Computed values

We ran HSE06+D3(BJ) on the point defect N_S (site 1 of 3) in Ta4MoS3Se7 in Cm, no. 8 (1 in 9) and found that its substitution energy E_sub is 1.88 eV.

We ran AM05 on the point defect P_Te in Pd2BiTe3 in P-3m1, no. 164 (1 in 18) (remark: doubtful: it includes the strain energy of another functional's geometry) and found that its substitution energy E_sub is 0.68 eV.

When C substituting for P in In4PAs2Sb in P-4m2 (1 in 4) is calculated with PET-OMAD-S (machine-learned potential), the substitution energy E_sub is 3.07 eV.

We ran r²SCAN+rVV10 on the point defect As_Ge (site 1 of 3) in ZrTiNi2Ge4 in P4mm, no. 99 (1 in 16) and found that its substitution energy E_sub is -0.41 eV.

We ran PBEsol on the point defect Sb_Se in Na3NbS2Se2 in Fmm2, no. 42 (1 in 8) and found that its substitution energy E_sub is 2.85 eV.

When the point defect Ni_Cu in SrYCuSeTe2 in Cmcm, no. 63 (1 in 6) is calculated with r²SCAN+rVV10, the substitution energy E_sub is 0.57 eV.

When the point defect Sb_Si (next to 8 Mo and 2 P) in Mo10Si5P in I422, no. 97 (1 in 15) is calculated with r2SCAN, the substitution energy E_sub is 3.51 eV.

We ran PBEsol on the point defect Lu_Sc (site 2 of 2) in Sc4ZnC2Bi in P-6m2, no. 187 (1 in 16) and found that its substitution energy E_sub is -0.04 eV.

We ran PBEsol on the point defect As_Bi in Sc4BiS2 in P21/m, no. 11 (1 in 4) and found that its substitution energy E_sub is -1.08 eV.

We ran MACE-MPA-0 (machine-learned potential) on the point defect Ti_Pd in MnP-type palladium monosilicide (1 in 16) and found that its substitution energy E_sub is 0.44 eV.

We ran PET-OMat-S (machine-learned potential) on the point defect As_Ge in GaGeSb in P-3m1, no. 164 (1 in 8) and found that its substitution energy E_sub is 0.26 eV.

We ran MACE-MPA-0 (machine-learned potential) on Ta substituting for Zr (12-fold site) in Zr3TiRh4 in P4/mmm (1 in 12) and found that its substitution energy E_sub is 0.84 eV.

When the point defect Pb_Ga (site 2 of 2) in Ga3AlAs2Sb2 in C2, no. 5 (1 in 12) is calculated with HSE06 (remark: doubtful: it includes the strain energy of another functional's geometry), the substitution energy E_sub is 1.69 eV.

We ran HSE06 on the point defect Ga_Cu (site 1 of 2) in enargite Cu3AsS4 (1 in 12) (remark: doubtful: the cell isn't fully relaxed) and found that its substitution energy E_sub is 0.37 eV.

We ran r2SCAN on the point defect Cl_Po in Fr5CuO2Po in P4/mmm, no. 123 (1 in 4) and found that its substitution energy E_sub is -0.54 eV.

We ran r²SCAN+SOC on the point defect Ag_In (site 1 of 3) in In5Sn3 in P4/mmm, no. 123 (1 in 20) (remark: doubtful: it includes the strain energy of another functional's geometry) and found that its substitution energy E_sub is 0.24 eV.